Crystal & Case & Theory & Remark & Result \\
\hline
gas-phase reaction Al(dmap)Cl2 → Al(CH3N(CH2)CH3)Cl2 + CH3CHO & dmap: 1-dimethylamino-2-propoxide & transition-state theory on ωB97M-V//PBE0-D3(BJ) with Lindemann falloff & this method missed its lab check on main-group rates; the saddle lies below the separated products & log10 of the first-order rate constant in s⁻¹ at 300 °C under 100 Pa of N₂ -9.7 \\
the reaction Al(N(CH3)2)(C2H5)* → Al(N(CH3)2)* + C2H5* on Al-terminated Al3Ta(110) & - & rev-vdW-DF2 & this method puts whole depositions too far uphill & energy of reaction with all species adsorbed separately 0.79 eV \\
Li adatom on a free-standing 1H-WSe₂ monolayer containing a single top-layer Se vacancy & where it lands from below & r2SCAN+rVV10 & this method missed its lab check & vertical displacement from the sheet midplane, upward positive -3.18 Å \\
Si₃Ge (P-4m2) with a substitutional B concentration of 7.5×10²⁰/cm³ (2.08% of Si lattice sites) & ordered alloy, periodic array of neutral dopants, site beside 4 Si, at the undoped r2SCAN lattice, site symmetry -42m, no spin-orbit coupling & r2SCAN meta-GGA & not checked against measurements; another form is close in energy, and other methods may prefer it & free holes per dopant 1 \\